First-principles data

At the GGA-PBEsol level, a neutral vacant Zn site (next to 14 Zn) in HfAgZn14 in Amm2 (32-atom cell, from the pure elements) shows a formation energy of 0.3 eV. According to r²SCAN, Ni2HfGe2 in I4/mmm has a theoretical E_gap of 0.0 eV. According to GGA-PBEsol, a (100) slab of Fe2Co5Ge in Pbam (4.9 Å film) has a workfunction of 4.4 eV. According to GGA-PBEsol, a (001) slab of Fe2GeO5 in Cmcm (9.4 Å film) has a magnetic moment of 1.0 μB/atom. According to SevenNet-l3i5 (machine-learned potential), a substitutional Pt impurity at the Pd site (site 1 of 2) in D022 NbPd3 (1 in 27) has a substitution energy of -0.4 eV. At the GGA-PBEsol level, a (001) slab of Sc2MoO6 in P4_2/mnm (13.9 Å film) shows an electron affinity of 2.7 eV. At the WC level, a neutral vacant Au site in LiLa2AuO2Se2 in P-4m2 (32-atom cell, from the pure elements) (remark: doubtful: it includes the strain energy of another functional's geometry) shows a formation energy of 0.3 eV. According to optB88-vdW, BaCu2Si in P6_3/mmc (remark: doubtful: it includes the strain energy of another functional's geometry) has a formation enthalpy of -0.2 eV per atom. According to r²SCAN, Mn4Ir2Rh4Pt2AlGa3 in Fmm2 has a mean density of states in a window of roughly ±0.4 eV centred on E_F of 0.220 states/eV per atom, a spin polarization near the Fermi level of 48.07 % and a largest atomic spin magnetic moment of 3.871 μB. At the r2SCAN+D3(BJ) level, a neutral I vacancy (site 1 of 2) in NbOBrI2 in C2 (30-atom cell) shows an average outward displacement of the defect's nearest neighbors of 0.599 Å and a max. displacement of host atoms of 0.622 Å. According to r²SCAN, a neutral vacant N site (next to 6 Nb) in Nb3MoN4 in P-6m2 (32-atom cell) has a mean density of states in a window of roughly ±0.4 eV centred on E_F of 0.423 states/eV per atom. At the MS1 level, neutral Fe on the Sn site in TaMnFeSn in F-43m (32-atom cell) (remark: doubtful: the moment doesn't fit the electron count, so bands are partly filled on this k-mesh) shows a total magnetization of the cell of 32.58 μB and a largest atomic spin magnetic moment of 2.625 μB. At the GGA-PBEsol level, Cu11Al in P-62m shows a formation enthalpy of -0.1 eV per atom. According to MS-PBEl, a (100) slab of WPt3 in Pmmn (9.1 Å film) has a theoretical E_gap of 0.0 eV. According to GGA-PBEsol, Ga2Mg3Bi3 in Fmmm has an atomic volume of 24 A^3/atom. According to GGA-PBEsol, a (001) slab of scheelite EuVO4 (5.7 Å film) has a specific surface energy of 0.6 J m-2. According to GGA-PBEsol, a film, in (100) orientation, of In2Te (about 9 Å thick, with Ag for the outermost In) has a mean density of states in a window of roughly ±0.2 eV centred on E_F of 0.525 states/eV per atom. At the HSE level, NbPt2 in Immm shows a mean density of states in a window of roughly ±0.4 eV centred on E_F of 0.429 states/eV per atom. According to GAM, a (010) slab of Au3In2Bi in Cmcm (3.8 Å film) has a workfunction of 3.8 eV. According to BEEF-vdW, MnBiNbO5 in P1 has a largest atomic spin magnetic moment of 4.475 μB. At the HSE level, Ti2TaW2N5 in P3m1 shows a mean density of states in a window of roughly ±0.4 eV centred on E_F of 0.326 states/eV per atom. At the r²SCAN level, the (001) surface of Fe2Pd5 in C2/c (10.5 Å film) shows a mean density of states in a window of roughly ±0.2 eV centred on E_F of 0.704 states/eV per atom, a spin polarization near the Fermi level of -60.08 % and a largest atomic spin magnetic moment of 3.431 μB. According to LDA, SrGa2B2O7 in R32 has a theoretical largest energy gap near the Fermi level of 3.802 eV and a theoretical occupied-unoccupied gap of 3.802 eV. At the GGA-PBEsol level, Pt4LiCu11 in Ama2 (far pair) shows a mean density of states in a window of roughly ±0.4 eV centred on E_F of 0.456 states/eV per atom and a pair binding energy (negative = bound) of 0.019 eV. According to GGA-PBEsol, a neutral vacant N site in LiSr4B3N6 in Im-3m (28-atom cell, from the pure elements) has a formation energy of 3.9 eV. According to RS-DDH, Ba2HgS3 in Pnma has a theoretical largest energy gap near the Fermi level of 2.613 eV and a theoretical occupied-unoccupied gap of 2.613 eV. According to HSE, Co4Pt3Pd2Ni in P4/mmm has a theoretical E_gap of 0.0 eV. At the HSE level, Mg substituting for Co in C15 NbCo2 in Fd-3m (1 in 16) (remark: doubtful: it includes the strain energy of another functional's geometry) shows a substitution energy of 0.4 eV. At the rMS-RPBEl level, a substitutional In impurity at the Al site (site 1 of 2) in Ga3Al4P7 in Imm2 (1 in 8) (remark: doubtful: it includes the strain energy of another functional's geometry) shows a substitution energy of 1.0 eV. At the HSE level, a (100) slab of V2Ni3 in Cmcm (19.0 Å film) shows a mean density of states in a window of roughly ±0.2 eV centred on E_F of 0.390 states/eV per atom, a spin polarization near the Fermi level of 10.16 % and a largest atomic spin magnetic moment of 1.473 μB. According to r²SCAN, a film, in (100) orientation, of BaPd2Sb2 (about 7 Å thick, with Cu for the outermost Pd) (remark: doubtful) has a mean density of states in a window of roughly ±0.2 eV centred on E_F of 0.466 states/eV per atom. At the MS-B86bl level, a film, in (110) orientation, of PdNi4 (about 8 Å thick ({210} on the underlying cubic axes), with Pt for the outermost Ni) shows a workfunction of 4.8 eV.